r2SCAN+U, with HSE06's ε∞ gives Na2NiTiO4 (space group P2/c) a highest optical phonon frequency for q → 0 including the nonanalytic term of 701 cm-1 and a static birefringence Δn(0) of 2.80.